TaTiCSi (R3m) by PBEsol -> electronic density of states near the Fermi level (within about 0.2 eV) 0.613 states/eV per atom
ZrTa7C8 (P2/m), at 5 GPa by r²SCAN -> calculated E$_{gap}$ 0.00 eV
In2GaSb3 (P3m1), -2% uniaxial strain along [0001] by PBE -> electronic density of states near the Fermi level (within about 0.2 eV) 0.035 states/eV per atom, strain-induced change in total energy 2.923 meV per atom, applied uniaxial stress (σ > 0 for tension) -1.333 GPa
ordered W$_{0.5}$Mo$_{0.5}$S$_{2}$, two-dimensional (2D) nanosheet, +1.5% in-plane uniaxial strain perpendicular to the shortest lattice vector, other dimensions fixed by PBE -> ionization potential (IP) 5.84 eV